First-principles data

Task: estimate the harmonic transition-state theory on RPBE//rev-vdW-DF2 result for the formation of cyclo[C(CHCH₃)CHCHCHCH]* and OH* from adsorbed ethylcyclopentadienyl and O* on Rh(100) (remark: a lower path, on which other bonds change too, may exist).
Answer: log10 of the forward rate constant in s⁻¹ (200 °C, per site at unit coverages) 4.0, log10 of the forward rate constant in s⁻¹ (300 °C, per site at unit coverages) 5.4, log10 of the forward rate constant in s⁻¹ (400 °C, per site at unit coverages) 6.3 and log10 of the backward rate constant in s⁻¹ (300 °C, per site at unit coverages) 3.4

Task: estimate the harmonic transition-state theory on r2SCAN+rVV10//rev-vdW-DF2 result for the reaction H2O* → OH* + H* on Ru(10-15) precovered with 1.2 chd per nm² (1.69 nm² cell, chd: 1,3-cyclohexadiene) (remark: the same calculation in rev-vdW-DF2 missed its lab check on clean surfaces' barriers).
Answer: log10 of the forward rate constant in s⁻¹ (200 °C) 7.6, log10 of the forward rate constant in s⁻¹ (300 °C) 8.5, log10 of the forward rate constant in s⁻¹ (400 °C) 9.1 and log10 of the backward rate constant in s⁻¹ (300 °C, per site at unit coverages) 0.0

Q: What does harmonic transition-state theory on optB88-vdW//rev-vdW-DF2 give for the reaction CCH2CHCC* + O* → CCHCHCC* + OH* on Ir(100) (remark: the same calculation in rev-vdW-DF2 missed its lab check on barriers)?
A: The log10 of the forward rate constant in s⁻¹ (200 °C, per site at unit coverages) is 0.8, the log10 of the forward rate constant in s⁻¹ (300 °C, per site at unit coverages) is 3.0, the log10 of the forward rate constant in s⁻¹ (400 °C, per site at unit coverages) is 4.5 and the log10 of the backward rate constant in s⁻¹ (300 °C, per site at unit coverages) is 1.8.